Simulation summary

formula & space group & case & theory & remark & result \\
\hline
TaW$_7$ & Pm$\bar{3}$, #200 & - & OFR2 & doubtful & near-Fermi-level density of states (DOS, window half-width ≈ 0.4 eV) 0.495 states/eV per atom \\
B-type Sc$_2$O$_3$ & - & Pd-for-Sc substitution (site 3 of 3), on 1 of 12 sublattice sites & HSE06 & - & length of lattice vector a 13.17 Å; lattice parameter b 3.197 Å; lattice parameter c 7.998 Å; ⟨d$_{NN}$⟩ (dopant site, 6-fold coordination) 2.111 Å; relative change in volume per atom -0.231 % \\
ordered BaSe$_{0.5}$Te$_{0.5}$ & P4/mmm, #123 & - & M06-SX & - & calculated largest energy gap near the Fermi level 2.564 eV; calculated occupied-unoccupied gap 2.564 eV \\
Y$_3$NiIn$_5$ & - & slab cut parallel to the (10$\bar{1}$0) plane, thickness ≈ 13 Å, indices referred to the ordered cell, Ga substituted for the outermost In & HSE06 & - & near-Fermi-level density of states (DOS, window half-width ≈ 0.2 eV) 0.385 states/eV per atom \\
LaIrZn & Pnma, #62 & - & PBEsol & - & calculated bandgap 0.00 eV \\
AgNb$_3$O$_8$ & Cm, #8 & S-for-O substitution (site 7 of 8), on 1 of 24 sublattice sites & HSE06 & - & calculated largest energy gap near the Fermi level 3.083 eV; calculated occupied-unoccupied gap 3.083 eV \\
Sr$_7$Au$_3$ & P6$_3$mc, #186 & neutral Sr vacancy defect (site 2 of 3), strontium-rich, 40 atoms/cell & HSE06 & doubtful: it includes the strain energy of another functional's geometry & energy of formation 1.51 eV \\
CrN$_2$ & P6$_3$/mmc, #194 & neutral interstitial O, nitrogen-rich, 54 atoms/cell & HSE06 & doubtful: it includes the strain energy of another functional's geometry & energy of formation 5.37 eV \\
Zr2PtGe2 & P4/mbm & (100) surface, 6.5 Å film & r²SCAN+SOC & - & E$_{vac}$ − E$_{VBM}$ 3.77 eV \\
RuGeSi (001) & P4/nmm, #129 & 16.1-Å-thick slab & r²SCAN+SOC & - & WF 4.82 eV \\
LaZrN$_2$ & R$\bar{3}$m, #166 & P-for-N substitution, on 1 of 14 sublattice sites & r2SCAN & - & near-Fermi-level density of states (DOS, window half-width ≈ 0.4 eV) 0.272 states/eV per atom \\
Ti$_2$TaW$_2$Mo$_4$ (001) & C2/m, #12 & 13.4-Å-thick slab & r²SCAN+SOC & doubtful: it includes the strain energy of another functional's geometry & surface energy γ 2.69 J/m² \\